First-principles data

cubic TlK$_{3}$Br$_{4}$ (space group Pm$\bar{3}$m)
functional: r²SCAN
enthalpy of formation: -1.83 eV per atom

rhombohedral NiMo$_{3}$Ta$_{2}$ (space group R$\bar{3}$m)
functional: HSE06
remark: doubtful: it includes the strain energy of another functional's geometry
enthalpy of formation: 0.04 eV per atom

tetragonal SnNiCu$_{2}$ (space group P4/mmm)
functional: MACE-MPA-0 (machine-learned potential)
C$_{44}$: 54.66 GPa
VRH Poisson's ratio: 0.337
isotropic aggregate V$_{P}$: 4.546 km/s
speed of sound (shear waves, polycrystal): 2.253 km/s
Debye temperature from elastic wave velocities: 313.4 K

orthorhombic Mn$_{2}$Ba$_{3}$O$_{5}$ (space group Immm), same cell size and shape as Ba$_{3}$Cu$_{2}$O$_{5}$
functional: PBEsol
remark: without LO-TO splitting
highest-frequency Γ mode without LO–TO splitting: 538 cm^-1

monoclinic TaCa$_{4}$SbN$_{6}$ (space group C2)
functional: PET-OMat-S+D3(BJ) (machine-learned potential)
bulk elastic modulus: 114 GPa

tetragonal Mo$_{5}$Lu (space group P4/mmm), same cell size and shape as LaMo$_{5}$
functional: PBEsol
mean nearest-neighbor separation: 2.775 Å
average distance from the Lu site to its 12 nearest neighbors: 3.124 Å

LaBiAl2O6 (space group Imm2), +3% uniaxial strain along [100], other dimensions held
functional: SevenNet-0 (machine-learned potential)
min. optical phonon freq. at Γ (imag. as negative): -34.49 cm^-1

rhombohedral Al$_{2}$Ga$_{2}$BAs$_{5}$ (space group R3m), ε$_{biax}$ = +1.5% in the (10$\bar{1}$0) plane, all other strains zero
functional: HSE06
calculated lowest direct band-gap energy E$_{dir}$: 0.726 eV
strain energy per atom: 5.809 meV atom⁻¹
mean in-plane stress σ$_{∥}$ (positive = tensile): 2.845 GPa

triclinic C$_{2}$BrNO (space group P$\bar{1}$)
functional: HSE06+D3
a-axis lattice constant: 4.230 Å
lattice constant b: 6.969 Å
length of lattice vector c: 7.695 Å
mass per unit volume: 2.163 g/cm³
mean nearest-neighbor separation: 1.316 Å

tetragonal ordered Si$_{0.5}$Ge$_{0.5}$O$_{2}$ (space group I$\bar{4}$)
functional: HSE06+BSE
binding energy of the first direct exciton: 1.414 eV
n$_{BSE}$(589 nm): 1.629

TaNb2Ru3Ni3Cu3 (space group P-1)
functional: r²SCAN+rVV10
enthalpy of formation: -0.19 eV per atom

rhombohedral Sn$_{2}$Pb$_{3}$Se$_{4}$Te (space group R3m), [0001], [1$\bar{1}$00] shear strain component = +4.5%
functional: PET-MAD-S 1.6 (machine-learned potential)
strain energy per atom: 6.497 meV atom⁻¹
τ: 1.554 GPa